Calculated properties

| Compound | Symmetry | System | Theory | Remark | Result |
|---|---|---|---|---|---|
| amorphous In-Ga-Zn-O (In:Ga:Zn = 1:3:2) | - | O atom (bonded to 2 In and 2 Ga; 3.96 Å from the defect) at interstitial H (charge -1; as a hydroxyl; nearest metals Ga at 2.3 Å, Zn at 2.4 Å, Zn at 2.7 Å, In at 2.8 Å and Ga at 2.8 Å) | HSE06 on r2SCAN geometries | such values missed their lab check; a learned potential made the glass; metals trap two of the electrons, and in HSE06 such forms are almost never as stable as charge +1; includes a lasting rearrangement of the glass | ¹⁷O quadrupole coupling constant (C_Q) 3.55 MHz |
| amorphous SrTiO3 | - | reaction Ti-O + H2 → Ti-H + H-O of one molecule with one Ti-O bond, at one 1.79 Å bond picked for a low transition state, with the attacked Ti bonded to 5 O, and the leaving O to 1 Ti and 3 Sr at angles of 108°, 119° and 131° to the bond | PBE0-D3(BJ) on r2SCAN+rVV10 geometries | not checked against measurements; a learned potential made the glass; other bonds change too; the search is unsure in glasses with a metal | pre-reaction complex (PRC) formation energy from the free gas molecule and the empty glass host 0.33 eV |
| amorphous indium gallium oxide with an atomic In:Ga ratio of 2:1 | - | In atom (bonded to 6 O; 3.63 Å from the defect) at an O vacancy with one H 2.6 Å away (charge -1; as H on metal; the missing O was bonded to 3 In and 1 Ga; the metals nearest to the vacant site are In at 1.7 Å, Ga at 2.2 Å, In at 2.2 Å, Ga at 2.5 Å and Ga at 3.5 Å) | LAK on r2SCAN geometries | such values missed their lab check, which had only other elements; a learned potential made the glass; metals trap two of the electrons, and in HSE06 such forms are almost never as stable as charge +1; the sign means little, as η is near 1 | ¹¹⁵In nuclear quadrupole coupling constant (C_Q) -75 MHz |
| cubic RuSi | Pm-3m, No. 221 | pure shear stress on the (123) plane in the [11-1] direction | r²SCAN | - | shear modulus G at small strain 128 GPa |